DFT results

- KBa2CrTa2O9 (space group P-3m1): DFT-HSE06 calculated energy band gap 4.09 eV
- (010)-oriented intermetallic Y2Zn surface (space group Pnma, #62): DFT-r2SCAN surface formation energy 1.21 J m-2
- rock-salt ZnS (space group Fm-3m, #225): G0W0@r2SCAN calculated direct–fundamental quasiparticle gap difference (G₀W₀, electron–hole interaction neglected) 2.63 eV
- WTi3C3N (space group Pm-3m, #221): DFT-r2SCAN mass per unit volume 7.86 g/cm3, ΔE vs. competing phases 33 meV per atom, E_coh 7.23 eV atom⁻¹, electronic density of states at the Fermi level N(E_F) 0.34 per eV per atom
- Sc2V2O7 (scandium vanadium oxide) (space group Fd-3m, #227): r2SCAN+U net magnetization 0.18 μB per atom
- W2P (tungsten phosphide) (space group P21/m, #11), (102)-oriented surface: DFT-r2SCAN surface formation energy 2.43 J m-2
- La2MgMnO6 (lanthanum magnesium manganese oxide) (space group P21/c, #14): r2SCAN+U net magnetization 0.00 μB per atom
- TiNi4Ge3O12 (space group R-3, #148), ion: Cu, by: interstitial, directions: 1: r2SCAN (on a learned potential's structures, which DFT didn't relax again where its forces were small, with any size correction from that potential's own relaxations) interstitial Cu migration barrier along the lowest-energy path 1.22 eV
- TiO(SeO4) (space group P4/n), (001) surface: r2SCAN+U+rVV10 surface formation energy 0.58 J m-2
- Cu12Ga5Al7S24 (space group P1), gap: HSE06, wavelength: 589, thickness: 500: an independent-particle absorption spectrum (r2SCAN, shifted to HSE06's gap) calculated optical absorption edge minus bandgap 0.09 eV, refractive index at a wavelength of 589 nm 2.58, double refraction for 589 nm light 0.042
- SrAs2O6 (space group P-31m, #162): DFT-r2SCAN formation energy from the elements -1.93 eV atom⁻¹
- ScAs (scandium arsenide) (space group P63/mmc, #194): DFT-PBEsol net magnetization 0.00 μB per atom